Computed values

According to PET-OMat-S (machine-learned potential), CsZnAs in P-6m2 has a cell volume per atom of 32.0 Å3/atom.

According to r2SCAN meta-GGA, TmSeO3Cl in Pnma has a cell volume per atom of 18.0 Å3/atom.